Calculations on Cs2SrMnI6 (Fm-3m, #225) with HSE yield a calculated band gap of 3.69 eV.
With r2SCAN+rVV10, we obtain for SrAuH3 (R3m) (on the lattice of BaAuH3) a calculated band gap of 1.53 eV.
With HSE, we obtain for RbPtO6Br (P312, #149) a calculated band gap of 2.90 eV.
With HSE, we obtain for BaRaCaTeO6 (F-43m, #216) a calculated band gap of 5.00 eV.
Calculations on BaMgGaSn2 (I-4m2, #119) with HSE yield a calculated band gap of 0.00 eV.
With GW (G0W0@r2SCAN), we obtain for zinc monosulfide (P3m1, #156) a calculated band gap of 3.66 eV. Measurements on ZnS (phase not stated) find a band gap of 3.6 eV (300 K).
Calculations on AcScTeO6 (P312, #149) (ε_[0001] = -2%, uniaxial) with r2SCANh yield a calculated band gap of 4.62 eV.
With M06-SX, we obtain for GaAl2P2As (P3m1, #156) (+1.5% biaxial strain parallel to (0001)) a calculated band gap of 2.11 eV.
With HSE, we obtain for TiCuGe (P4/nmm, #129) a calculated band gap of 0.00 eV.
With HSE, we obtain for antiperovskite rubidium auride oxide (Pm-3m, #221) a calculated band gap of 1.06 eV.
Calculations on Cs3RbNa2P2 (P3m1, #156) with HSE (remark: doubtful: it relaxed to a cell whose proportions differ from the given one's by over 8%) yield a calculated band gap of 0.69 eV.
With DFT-LDA, we obtain for low-pressure magnesium boronitride (-3% biaxial strain parallel to (0001)) a calculated band gap of 1.74 eV.